Formula	Space group	Case	Method	Remark	Result
β-silicon carbide	-	H interstitial paired with a H interstitial (H_i–H_i)	HSE06	-	net spin moment (charge +2) 0 μB; net spin moment (charge 0) 0 μB
α-aluminium oxide	R-3c, no. 167	Si substitutional on Al paired with a H interstitial (Si_Al–H_i)	HSE06	Si_Al–H_i(-2) has rearranged away from the named sites	net spin moment (charge -2) 0 μB
IGZO	P2/m, no. 10	Sn substitutional on Ga (Sn_Ga), ordered alloy structure	HSE06	-	net spin moment (charge +1) 0 μB
HZO	Pc, no. 7	Ti substitutional on Hf (Ti_Hf), ordered alloy structure	HSE06	the host may rearrange around Ti_Hf(+2)	net spin moment (charge +2) 2 μB
α-quartz GeO2	P3121	Hf on Ge's site next to a vacancy of Ge	HSE06	Hf_Ge–v_Ge(-2) can rearrange into a lower defect	net spin moment (charge -2) 0 μB
low quartz (silicon dioxide)	-	B substitutional on Si paired with a B substitutional on Si (B_Si–B_Si)	HSE06	-	net spin moment (charge -1) 1 μB; net spin moment (charge -2) 0 μB
wurtzite AlN	P63mc	Ge on Al's site next to S on N's site	HSE06	-	net spin moment (charge +2) 0 μB; net spin moment (charge 0) 0 μB; net spin moment (charge -1) 1 μB; net spin moment (charge -2) 0 μB
monoclinic gallia	-	C substitutional on O paired with a Zn substitutional on Ga (C_O–Zn_Ga)	HSE06	the host may rearrange around C_O–Zn_Ga(+5); C_O–Zn_Ga(+5) may not be converged	net spin moment (charge +5) 0 μB